Within PBEsol, the Sn_Al defect (site 1 of 2) in ordered In0.25Al0.75P (P-4m2, No. 115) (1 in 12) (remark: doubtful) is found to have a substitution energy of 1.80 eV.

Li substituting for Zn (site 3 of 6) in Mg2Zn6S5Se3 (P3m1) (1 in 18) was studied in PBEsol, where its substitution energy equals 0.26 eV.

Within HSE06, the W_Nb defect in HfNb2C3 (P-3m1, No. 164) (1 in 8) (remark: doubtful: the cell isn't fully relaxed) is found to have a substitution energy of 1.74 eV.

Within r2SCAN-L, the Ru_Al defect in Zr3AlC2 MAX phase (1 in 6) (remark: doubtful: it includes the strain energy of another functional's geometry) is found to have a substitution energy of 1.00 eV.

Within PET-OMat-S (machine-learned potential), the Pb_Sn defect (site 3 of 3) in Bi2Sn3As6 (Cm, No. 8) (1 in 9) is found to have a substitution energy of -0.01 eV.

The Cd_In defect (10-fold site) in BaRh2In9 (P6/mmm, No. 191) (1 in 18) was studied in r2SCAN+SOC (remark: doubtful: it includes the strain energy of another functional's geometry), where its substitution energy equals 0.06 eV.

The In_Hg defect (site 3 of 4) in ordered Mg0.2Hg0.8Te (Cm, No. 8) (1 in 12) was studied in AM05 (remark: doubtful: it includes the strain energy of another functional's geometry), where its substitution energy equals -0.01 eV.

Ca substituting for Ba in BaTiBi3 (P63/mmc) (1 in 6) was studied in PBEsol, where its substitution energy equals 1.01 eV.

The Cl_O defect (site 3 of 3) in GeS2O8 (C2/m, No. 12) (1 in 24) was studied in optPBE-vdW (remark: doubtful: it includes the strain energy of another functional's geometry), where its substitution energy equals 2.27 eV.

Within r2SCAN+rVV10, Mn substituting for Ti (next to 5 C and 1 N) in TiNbCN (C2/m) (1 in 12) (remark: doubtful: it includes the strain energy of another functional's geometry) is found to have a substitution energy of 3.00 eV.

The Fe_Pt defect in PtNiAl3 (P3m1, No. 156) (1 in 6) was studied in PBEsol, where its substitution energy equals 1.98 eV.

Within PBEsol+D3, Si substituting for Ga (site 1 of 6) in Ga2TeS (Cm) (1 in 18) (remark: doubtful: it includes the strain energy of another functional's geometry) is found to have a substitution energy of 1.16 eV.